Compound	Case	Method	Remark	Result
clean W(110)	reaction [C6H5N]H* + MoO2(acac)2 → [C6H5N]MoO2(acac)* + Hacac (MoO2(acac)2 = bis(acetylacetonato)dioxomolybdenum) at a full inhibitor layer of aniline (bound by aniline → C6H6N* + ½ H2; 2.7 per nm²), 1.48 nm² surface unit cell, gas-phase pressure of 10 Pa	transition-state theory on rev-vdW-DF2//r²SCAN+rVV10	not checked against measurements; from a constrained structure, not a true saddle; with estimated vibrations	log10 of the rate constant from the adsorbed state in s⁻¹ at 250 °C -2.2
clean Ru(0001)	reaction C11H19O2* + H2O → Hthd + OH* at a full inhibitor layer of 2,2,6,6-tetramethyl-3,5-heptanedione (enol) (bound by Hthd → C11H19O2* + ½ H2; 1.9 per nm²), 1.57 nm² surface unit cell, gas-phase pressure of 10 Pa	transition-state theory on rev-vdW-DF2//r²SCAN+rVV10	r2SCAN+rVV10 missed its lab check on layers' densities and losses; the reference surface relaxed to a lower form	E_a(from adsorbed state, 250 °C) in the Arrhenius rate law 0.51 eV; log10 of the rate constant from the adsorbed state in s⁻¹ at 250 °C 8.5; log10 k_r (reverse reaction, k_r in s⁻¹) at 250 °C 12.3; Arrhenius activation energy for product desorption into the gas phase at 250 °C 1.07 eV; lg(k_des/s⁻¹) for gaseous product desorption, T = 250 °C 10.9; log10 of the reaction probability at 250 °C -0.1
hydroxylated m-ZrO₂(1̄11) with 4.5 bridging OH/nm²	tetrakis(dimethylamido)zirconium adsorbed on a full inhibitor layer of acetylacetone (enol) (bound by Hacac + OH* → C5H7O2* + H2O; 3.0 per nm²), less one molecule per cell,, lateral cell area: 1.33 nm²	r²SCAN+rVV10	the reference layer relaxed to a lower form	closest N···H contact, N of the molecule to H of the surface 1.67 Å; shortest Zr–O distance between the molecule and an inhibitor (Zr in the molecule, O in the inhibitor) 2.57 Å; height of the precursor Zr atom above the topmost heavy atom of the undisturbed layer -0.1 Å; net QTAIM (Bader) charge of the adsorbed species 0.10 e
TiN(111), with a full layer of O in the places of the next N, and H on one O in three	dicarbonyl(cyclopentadienyl)cobalt adsorbed, 0.93 nm² cell	optB88-vdW//r²SCAN+rVV10	not checked against measurements	molecular adsorption energy (negative if bound) -1.03 eV
clean distorted cubic-phase TaN(100)	HfCl4 adsorbed on a full inhibitor layer of 3-hexyne (bound by hexyne → C6H9* + ½ H2; 3.2 per nm²), less one molecule per cell,, lateral cell area: 1.54 nm²	transition-state theory on rev-vdW-DF2//r²SCAN+rVV10	not checked against measurements; it binds more strongly between the inhibitors; its electronic state is in doubt; the ideal slab's distortion is peculiar to this cell; with estimated vibrations	Arrhenius E_a for molecular desorption at 250 °C 0.83 eV; log10(k_des/s⁻¹) for molecular desorption at 150 °C 8.0; log10(k_des/s⁻¹) for molecular desorption at 250 °C 9.9; log10(k_des/s⁻¹) for molecular desorption at 350 °C 11.2
amorphous HfO2 with 6.7 OH per nm²	reaction C3H7O* + H2O → iPrOH + OH* at a full inhibitor layer of isopropanol (bound by iPrOH + OH* → C3H7O* + H2O; 5.0 per nm²), 1.19 nm² cell	optB88-vdW//r²SCAN+rVV10	r2SCAN+rVV10 missed its lab check on layers' densities and losses; an unconfirmed saddle; one patch of a glass that a learned potential made; the top comes before the co-reactant splits	barrier height measured from the adsorbed state 0.87 eV; saddle-point energy relative to the isolated reactants 0.02 eV
bare Cu(111)	(1-ethyl-1,4-cyclohexadiene)(ethylbenzene)ruthenium adsorbed, 1.48 nm² cell, gas at 10 Pa	transition-state theory on r²SCAN+rVV10	-	common logarithm of the fraction of sites occupied by the intact molecule at equilibrium at 250 °C, disregarding reactions -1.7
amorphous Al2O3 with 7.2 OH per nm²	reaction O-H* + MoO2Cl2 → O-MoO2Cl* + HCl at a full inhibitor layer of (dimethylamino)dimethyl(octyl)silane (bound by SiMe2(nOct)(NMe2) + H* → SiC10H23* + C2H7N; 2.7 per nm²), less one molecule per cell,, 1.11 nm² cell	optB88-vdW//r²SCAN+rVV10	not checked against measurements; one patch of a glass that a learned potential made; the slab has a lower form; the top may be a constrained point on the way into the layer	saddle-point energy relative to the isolated reactants -0.42 eV